Calculated properties

| Crystal | Symmetry | Case | Method | Remark | Result |
|---|---|---|---|---|---|
| surface-chlorinated monoclinic HfO2(-111) (Cl coverage: 9.2 atoms/nm²) | - | reaction Hf(CF3COO)2* + Cl* + CF3COOH(g) → Hf(CF3COO)3* + HCl(g) at a top Hf atom (originally bonded to 4 O and 3 Cl), 1.31 nm² cell | HSE06-D3(BJ)//r2SCAN+rVV10 | not checked against measurements; includes the strain of a crowded layer; may include a rearrangement of the surface | reaction energy of the ligand's uptake -0.23 eV |
| In-Ga-Zn oxide (amorphous, 3:1:1 metal atomic ratio) | - | Ga atom (neighbours O at 1.84, 1.85 and 1.92 Å; nearest metal In at 2.98 Å; 1.63 Å from the defect) with the most spin in its sphere at an O vacancy with one H 2.9 Å away (charge 0; as H on metal; the missing O was bonded to 2 In, 1 Ga and 1 Zn; the metals nearest to the vacant site are Ga at 1.6 Å, In at 2.2 Å, In at 2.3 Å, Zn at 2.4 Å and Ga at 3.2 Å) | DFT-r2SCAN | not checked against measurements; a learned potential made the glass; the structure isn't a minimum in HSE06; it may ionize in a larger cell; this method's Ga and In couplings were 30 to 70% too small in two measured radicals; the isotropic part lacks core polarization; this form is never the stable one in HSE06 | isotropic hyperfine coupling a_iso of gallium-69 2487 MHz; ⁶⁹Ga principal hyperfine coupling (smallest in magnitude) 2415 MHz; principal ⁶⁹Ga HFCC (middle in magnitude) 2418 MHz; ⁶⁹Ga HFC tensor principal value of greatest magnitude 2629 MHz |
| α-cristobalite SiO2(101) with 4.9 single silanols per nm² | - | band of the bend of OH bonded to Al and Si (one mode per cell) at the reacting site before the step Al-O-H* + HfCl4 → Al-O-HfCl3* + HCl (earlier: AlMe3 monomer binds at O-H and loses Me as CH4, then H2O replaces the grafted group's Me with OH, releasing CH4 (twice)), 1.6 nm² cell | r2SCAN+rVV10 | not checked against measurements | per-cell infrared absorption intensity for light polarized normal to the surface 230 km/mol |
| In-Ga-Zn oxide (amorphous, 5:1:3 metal atomic ratio) | - | O atom (neighbours Zn at 1.87 Å (which has 4 O), In at 2.08 Å (5 O), In at 2.12 Å (5 O); 2.62 Å from the defect) at an O vacancy holding one H (charge -1; as H on metal; the missing O was bonded to 3 In and 1 Zn; nearest metals In at 2.0 Å, In at 2.0 Å, Zn at 2.3 Å, In at 2.5 Å and In at 3.7 Å) | LAK ΔSCF on r2SCAN geometries | not checked against measurements; a learned potential made the glass; it may ionize in a larger cell; metals trap two of the electrons, and in HSE06 such forms are almost never as stable as charge +1; without the cell's charged background, about 0.2 eV higher per unit of positive charge | ΔEB(O 1s) with respect to the pristine-film O average -0.66 eV |
| Ru(cyclo-CH2CHCHCHCHCH)(CO)3* → Ru(CO)3* + cyclo-CH2CHCHCHCHCH* on Ru(10-11) | - | - | harmonic transition-state theory on rev-vdW-DF2 | this method missed its lab check on barriers; an adsorbate's ring lies on the surface, and has nearly left its metal; the barrier may be too low, as DFT didn't follow the whole path; the barrier may be far too high, as the path may not begin at the reactant's lowest pose | log₁₀ of the forward rate constant kf (s⁻¹) at 200 °C 7.9; log₁₀ of the forward rate constant kf (s⁻¹) at 300 °C 8.9; log₁₀ of the forward rate constant kf (s⁻¹) at 400 °C 9.6 |
| hexagonal La2O3 | No. 164 | Sn_La, net spin 0 μB at charge +1 and 1 μB at charge 0, in a metastable form at charge 0 | HISS | one charge is never the lowest (negative U); one vibration describes it poorly; the host also self-traps holes; such values missed their lab check | emission FWHM at 0 K for hole capture in charge state 0 0.42 eV |
| F diffusion along the coincident-site Mo(110)/TiN(111) heterointerface (Ti-terminated TiN) | - | matched at 14:13 surface cells, rotated by 0.8°, TiN strained by 0.2% and -2.7% | RPBE | the same calculation in r2SCAN missed its lab check; an idealized interface | segregation energy relative to the most stable site in bulk Mo (negative = favourable) -2.57 eV |
| Co/Pt(111) (single adatom, 1.5% biaxial compression) | - | - | r2SCAN+rVV10 | this method missed its lab check on metal adatoms; the program warned about an electronic state | energy of adsorption from the free atom (negative for stable adsorption) -4.093 eV |